Computed values

When a lone Cu ad-atom on Ag(111) (not reacted with the substrate) is calculated with DFT-PBEsol (remark: the same calculation in r2SCAN+rVV10 missed its lab check), the binding energy against the free atom (positive if bound) is 2.75 eV.